First-principles data

amorphous InGaZnO4, O atom (bonded to 3 In; 3.75 Å from the defect) at an O vacancy holding one H (charge +1; as H on metal; the missing O was bonded to 1 In, 2 Ga and 1 Zn; nearest metals Zn at 2.0 Å, Ga at 2.2 Å, In at 2.3 Å, Zn at 3.3 Å and Ga at 3.4 Å)
functional: HSE06 on r2SCAN geometries
remark: such values missed their lab check; a learned potential made the glass; includes a lasting rearrangement of the glass
¹⁷O quadrupolar coupling constant C_Q: 5.16 MHz